Simulation summary

ωB97M-V//r2SCAN+rVV10 predicts that SiH(NMe2)3 adsorbed on Si(111), with one H on each top Si atom (molecularly adsorbed at 0.87 per nm²) (remark: not checked against measurements) has an Ead (negative values indicate attraction to the surface) of -0.65 eV.
optB88-vdW//rev-vdW-DF2 gives cyclic surface species [C(CH₂CH₃)CH₂CH₂CH₂CH] on the Si termination of CoSi₂(111) (remark: the same calculation in rev-vdW-DF2 missed its lab check) an adsorption energy, with more negative values meaning stronger binding of -0.83 eV and a formation energy w.r.t. CH₄(g) + H₂(g) of 5.05 eV.
RPBE//rev-vdW-DF2 predicts that BCl₃(ads) on Rh(211) (remark: the same calculation in rev-vdW-DF2 missed its lab check) has an adsorption energy, with more negative values meaning stronger binding of -0.64 eV and an energy of formation from HCl(g), BH₃(g) and H₂(g) of -2.77 eV.
rev-vdW-DF2 predicts that IrF4 adsorbed on Al/Ir-terminated IrAl(110) (remark: this method missed its lab check) has an adsorption energy, with more negative values meaning stronger binding of -5.01 eV and a formation energy E_f with respect to solid iridium and gaseous HF and H₂ of -0.23 eV.
rev-vdW-DF2 predicts that Si₃H₈ adspecies on the Si termination of TaSi₂(10-12) (remark: this method missed its lab check; some starts fell apart, so it may be short-lived) has an adsorption energy, with more negative values meaning stronger binding of -1.15 eV and a formation energy w.r.t. SiH₄(g) + H₂(g) of -0.99 eV.
r2SCAN+rVV10 gives S* on β-Si₃N₄(0001) covered with 6.0 NH₂ and 6.0 NH per nm² (coverage of 0.67 nm⁻²) (remark: not checked against measurements; at best metastable, as a reacted form is lower in r2SCAN+rVV10) an Ead (negative values indicate attraction to the surface) of -1.92 eV.
vdW-DF2 gives HCOOH adsorbed on Ru(0001), with a quarter layer of O in hcp hollows (2×2) (coverage 0.99 per nm², intact) (remark: not checked against measurements) an Ead (negative values indicate attraction to the surface) of -0.90 eV.
rev-vdW-DF2 gives Al(CH₃CH(CH₂)CH₃)Cl₂(ads) on Al₃Ti(110) with outermost Al layer (remark: this method missed its lab check) an adsorption energy, with more negative values meaning stronger binding of -1.92 eV and a formation energy (reference phases: Al(s), CH₄(g), HCl(g), H₂(g)) of -1.53 eV.
ωB97M-V//r2SCAN+rVV10 predicts that CH3COOH* on bare MgO(100) (molecularly adsorbed at 0.71 per nm²) (remark: at best metastable, as a reacted form is lower in r2SCAN+rVV10) has an Ead (negative values indicate attraction to the surface) of -0.61 eV.
HSE06-D3//r2SCAN+rVV10 predicts that Hf(NEt2)4 adsorbed on α-cristobalite SiO2(101) with 4.9 single silanols per nm² (coverage 0.61 per nm², intact) (remark: the same calculation in r2SCAN+rVV10 missed its lab check; at best metastable, as a reacted form is lower in r2SCAN+rVV10) has an Ead (negative values indicate attraction to the surface) of -1.20 eV.
rev-vdW-DF2 predicts that N₂H₄ adsorbate on the clean (110) surface of tungsten (molecularly adsorbed at 0.88 per nm²) (remark: the same calculation in r2SCAN+rVV10 missed its lab check) has an Ead (negative values indicate attraction to the surface) of -1.85 eV.
HSE06-D3//r2SCAN+rVV10 predicts that Co(MeCp)2 adsorbed on hydroxylated α-Al2O3(0001), with 15.3 bridging OH per nm² (molecularly adsorbed at 0.73 per nm²) (remark: not checked against measurements) has an Ead (negative values indicate attraction to the surface) of -0.90 eV.
r2SCAN+rVV10 gives Ta(NtBu)(NMe2)3 adsorbed on bare Cu(111) (coverage 0.67 per nm², intact) (remark: this method missed its lab check) an Ead (negative values indicate attraction to the surface) of -2.00 eV.
RPBE-D3//r2SCAN+rVV10 gives SiMe2Cl2 adsorbed on a free monolayer of MoS2 (coverage 0.72 per nm², intact) (remark: not checked against measurements) an Ead (negative values indicate attraction to the surface) of -0.43 eV.
ωB97M-V//r2SCAN+rVV10 predicts that TaCl5 adsorbed on Si0.5Ge0.5(100)-(2×1), with one Cl on each dimer atom (coverage 0.82 per nm², intact) (remark: not checked against measurements; one random arrangement of the alloy) has an Ead (negative values indicate attraction to the surface) of -0.52 eV.
RPBE-D3//r2SCAN+rVV10 gives RuO₄ on an isolated monolayer of WSe₂ (molecularly adsorbed at 0.66 per nm²) (remark: not checked against measurements; the gap nearly closes, so it's sensitive to the cell and method) an Ead (negative values indicate attraction to the surface) of -0.56 eV.